Computed values

Compound  Space group  Method  Result
La₂NSe  No. 166  r2SCAN  PDOS(EF) of lanthanum 5d orbitals per eV per atom of La 0.71; PDOS(EF) of lanthanum 4f orbitals per eV per atom of La 0.10; PDOS(EF) of nitrogen 2p orbitals per eV per atom of N 0.056; PDOS(EF) of selenium 4p orbitals per eV per atom of Se 0.075
MgPdInSn  No. 156  r2SCAN  density of states at the Fermi energy 0.33 per eV per atom
ScAl2B28  P1  r2SCAN  enthalpy of formation -0.16 eV atom⁻¹
FeC₆N₂H₄Br₂  No. 26  r2SCAN+rVV10  mean Fe spin magnetic moment including the spin polarization it induces 4 μB